LAK with a full core hole on r²SCAN geometries run on amorphous In-Ga-Zn-O (In:Ga:Zn = 3:1:1), hydroxyl's O at interstitial H (charge +1) (remark: such values missed their lab check; a learned potential made the glass; some sites aren't minima in HSE06; some sites include a lasting rearrangement of the glass) finished: site-averaged oxygen K-edge X-ray absorption centroid shift (32 sites, each referenced to the same atom without the defect) = 1.00 eV, first-moment (centroid) shift ΔE of the O K-edge absorption versus the same atom in the defect-free host, lowest of 32 sites = 0.58 eV, ΔE_centroid (O K-edge XAS, same atom with defect minus without, max over 32 sites) = 1.63 eV, site-to-site variation in the centroid shift of the oxygen K-edge absorption spectrum (1σ, 32 sites) = 0.22 eV, change in centroid energy of an atom's O K-edge absorption on introducing the defect, averaged over the 5 sites with a first coordination shell of 2 In and 1 Zn = 1.04 eV, O K-edge NEXAFS centroid shift from the defect-free reference at the same atom, averaged over 13 sites with 3 In nearest neighbors = 0.98 eV